Simulation summary

ordered NbAs<sub>0.4</sub>P<sub>0.6</sub> in P-6m2, hexagonal was studied in GGA-PBEsol (remark: doubtful), where its phonon-limited resistivity at 300 K equals 23.7 μΩ cm.
Within GGA-PBEsol, LaPtZn in P-6m2, hexagonal is found to have a phonon-limited resistivity at 300 K of 32.5 μΩ cm.
Within r²SCAN, AuPd5As in P4/mmm is found to have a phonon-limited resistivity at 300 K of 8.5 μΩ cm.
WVSi2 in P4mm was studied in GGA-PBEsol, where its phonon-limited resistivity at 300 K equals 25.0 μΩ cm.